Calculations on Y7Sn3C2 in I4/mmm with r2SCAN+rVV10 yield a bulk modulus of 79 GPa.